DFT results

Calculations on a C substitutional on N complexed with a C substitutional on N in h-boron nitride (at the measured lattice, charge -1, spin 1/2, about C2v symmetry, nucleus: B with 2 N at 1.45 to 1.46 Å and 1 C at 1.50 Å, 1.5 Å from the atom with the most spin, mean of 2 alike) with HSE06 (remark: in a test radical the isotropic part was over 25% off the all-electron value) yield an isotropic ¹¹B hyperfine coupling constant of -8.39 MHz and a b(¹¹B) (A∥ = a + 2b) of 3.00 MHz.